First-principles data

NbPd2 [Cmcm] / GGA-PBEsol / D(E) averaged from about 0.2 eV below to about 0.2 eV above EF 0.833 states/eV per atom / direction-averaged Drude plasma frequency 4.005 eV / direction-averaged resistivity scaling figure of merit (ρ0λ) 11.47 10⁻¹⁶ Ω m²